DFT results

PBEsol run on Hf2CoAuSn2 in R3m finished: electron effective mass = 1.02 m_e